Computed values

Compound  System  Theory  Remark  Result
O vacancy with added H near the amorphous HfO2/amorphous In3GaZn2O8 interface  within non-crystalline In3GaZn2O8, 1.2 Å from interface no. 1  r²SCAN  one site in one model; the defect moves or rebonds away from this site; a lower structure may be missing; the passivant doesn't stay bonded at the defect; not checked against measurements  passivation reaction energy referenced to H2 molecules, with the Fermi level at mid-gap of amorphous In3GaZn2O8 (negative = exothermic) 0.27 eV
O vacancy with added H near the amorphous HfO2/amorphous In2O3 interface  within non-crystalline In2O3, 6.5 Å from interface no. 1  HSE  one site in one model; a lower structure may be missing; the passivant doesn't stay bonded at the defect; a nearby site is lower; a lower state of another sort isn't counted; its depth differs with its charge; not checked against measurements  passivation reaction energy referenced to H2 molecules, with the Fermi level at mid-gap of amorphous In2O3 (negative = exothermic) -2.55 eV
O vacancy with added H near the amorphous SiO2/amorphous InGaZnO4 interface  within non-crystalline SiO2, 1.6 Å from interface no. 1  r²SCAN  one site in one model; the passivant doesn't stay bonded at the defect; an unsure charge correction; not checked against measurements  passivation reaction energy referenced to H2 molecules, with the Fermi level at mid-gap of amorphous InGaZnO4 (negative = exothermic) -0.73 eV
N_O-H complex near the amorphous Al2O3/bixbyite In2O3(001) interface  0.1 Å past interface 1 into the bixbyite In2O3  HSE  one site in one model; includes a wider rearrangement of the stack; not checked against measurements  energy change on passivation, with atoms drawn from or returned to molecular H2 and the Fermi energy at the bandgap center of bixbyite-phase In2O3 (negative if energy is released) -1.85 eV
O vacancy with added H near the amorphous Al2O3/amorphous InGaZnO4 interface  within non-crystalline Al2O3, 1.2 Å from interface no. 1  HISS  one site in one model; includes a wider rearrangement of the stack; a lower structure may be missing; the passivant doesn't stay bonded at the defect; not checked against measurements  passivation reaction energy referenced to H2 molecules, with the Fermi level at mid-gap of amorphous InGaZnO4 (negative = exothermic) -2.44 eV
SiO2 on Si(001), model 3  Si dangling bond (backed by three Si, a model of the Pb1 centre) with added H near the interface, depth in Si = 1.1 Å, relative to interface 1  HSE  one site in one model; a lower structure may be missing; this method missed its lab check  passivation energy relative to H2 molecules (negative if exothermic) with the Fermi level at Si midgap -1.05 eV
O vacancy with added H near the amorphous Al2O3/amorphous In3GaZn2O8 interface  within non-crystalline Al2O3, 5.2 Å from interface no. 1  r²SCAN  one site in one model; a nearby site is lower; a lower state of another sort isn't counted; a lower structure may be missing; the passivant doesn't stay bonded at the defect; includes a wider rearrangement of the stack; not checked against measurements  passivation reaction energy referenced to H2 molecules, with the Fermi level at mid-gap of amorphous In3GaZn2O8 (negative = exothermic) -2.06 eV
near-interfacial V_O defect containing 2 added H atoms, a-HfO2 on a-InGaZn4O7  within non-crystalline InGaZn4O7, 6.7 Å from interface no. 1  HISS  one site in one model; a lower structure may be missing; the passivant doesn't stay bonded at the defect; includes a wider rearrangement of the stack; not checked against measurements  passivation reaction energy referenced to H2 molecules, with the Fermi level at mid-gap of amorphous InGaZn4O7 (negative = exothermic) -2.52 eV